Crystal & Case & Method & Remark & Result \\
\hline
amorphous In-Ga-O with In:Ga = 1:1 & O atom (bonded to 1 In and 2 Ga; 3.18 Å from the defect) at an O vacancy holding one H (charge -1; as H on metal; the missing O was bonded to 1 In and 2 Ga; nearest metals In at 1.5 Å, Ga at 1.7 Å, Ga at 2.7 Å, Ga at 3.5 Å and In at 3.7 Å) & LAK on r2SCAN geometries & such values missed their lab check; a learned potential made the glass; metals trap two of the electrons, and in HSE06 such forms are almost never as stable as charge +1 & C_Q (e²qQ/h) of ¹⁷O 3.80 MHz \\
amorphous InGaZnO4 of low density (5.24 g/cm³) & O atom (bonded to 2 In and 2 Ga; 2.98 Å from the defect) at an O vacancy holding two H (charge 0; as two H on metals; the missing O was bonded to 2 Ga and 1 Zn; nearest metals Ga at 1.9 Å, Zn at 2.1 Å, Ga at 2.2 Å, In at 3.4 Å and Ga at 3.7 Å) & r2SCAN & such values missed their lab check; a learned potential made the glass & C_Q (e²qQ/h) of ¹⁷O -3.34 MHz; η (EFG) 0.59 \\